{"compound": "CdI2-type ZrTe2", "system": "silver at the zirconium position (Ag_Zr), on 1 of 9 sublattice sites", "method": "optB88-vdW", "density of states within about 0.4 eV of the Fermi level [states/eV per atom]": 0.423}